Computed values

formula  space group  functional  result
Bi3NbO7  P-1, no. 2  DFT-r2SCAN  band gap pressure coefficient -14.1 meV/GPa; calculated band-gap deformation potential dE_g/d ln V 1.11 eV; hydrostatic bulk modulus 78.8 GPa
Zr2NiAl3  R-3m, no. 166  DFT-r2SCAN  magnitude of the Ni quadrupole coupling constant 7.25 MHz; highest NQR transition frequency for Ni 3.63 MHz; electric field gradient Vzz at Al -1.06 ×10²¹ V/m²; EFG asymmetry (Al) 0.80; magnitude of the Al quadrupole coupling constant 3.76 MHz; highest NQR transition frequency for Al 1.03 MHz
BaCrSn2F8  P-1  r2SCAN+U+rVV10  Ba 5p orbital occupancy per atom 5.9; centroid of the occupied Ba 5p PDOS (E_VBM = 0) -11.73 eV; Cr 3d orbital occupancy per atom 4.3; centroid of the occupied Cr 3d PDOS (E_VBM = 0) -1.19 eV; Sn 5s orbital occupancy per atom 1.7; centroid of the occupied Sn 5s PDOS (E_VBM = 0) -4.39 eV
ScPdZn2  Fm-3m, no. 225  DFT-r2SCAN  mean Bader atomic volume of scandium 10.8 Å³; mean Bader atomic volume of palladium 20.6 Å³; mean Bader atomic volume of zinc 15.2 Å³
Ba4CrSn3O12  Im-3m, no. 229  r2SCAN+U  V/N 13.6 Å3/atom
Mg3GeTe4  I-42m, no. 121  r2SCAN+rVV10  centroid of the occupied Te 5p PDOS (E_VBM = 0) -2.73 eV
C16H20FeN14S2  P-1, no. 2  r2SCAN+rVV10 shifted to the HSE06 gap  refractive index n (λ → ∞) 1.78; electronic contribution to the dielectric constant 3.18; n at 589 nm 1.82; long-wavelength Δn 0.251; birefringence value (Δn) at λ = 589 nm 0.276; νd 28
Sc2PaMoO8  Cmmm, no. 65  DFT-r2SCAN  hole effective mass along [001] 5.4 mₑ; b-axis hole effective mass 5.5 mₑ
VFeAl12  Amm2, no. 38  DFT-r2SCAN  avg. Bader charge (V) -0.90 e; avg. Bader charge (Fe) -4.50 e; avg. Bader charge (Al) 0.45 e
Ti5VRh6  Immm, no. 71  DFT-r2SCAN  DOS at EF 0.59 per eV per atom
CsNa2Sn2Cl7  Imm2, no. 44  r2SCAN+rVV10  Cs 5p orbital occupancy per atom 6.0; centroid of the occupied Cs 5p PDOS (E_VBM = 0) -8.52 eV; Sn 5s orbital occupancy per atom 1.9; centroid of the occupied Sn 5s PDOS (E_VBM = 0) -5.48 eV; Sn 5p orbital occupancy per atom 1.4; Cl 3p orbital occupancy per atom 5.6
Zr6MoIn  R-3, no. 148  DFT-r2SCAN  magnitude of the Mo quadrupole coupling constant 1.85 MHz; highest NQR transition frequency for Mo 0.555 MHz; electric field gradient Vzz at In -0.23 ×10²¹ V/m²; EFG asymmetry (In) 0.00; magnitude of the In quadrupole coupling constant 4.26 MHz; highest NQR transition frequency for In 0.711 MHz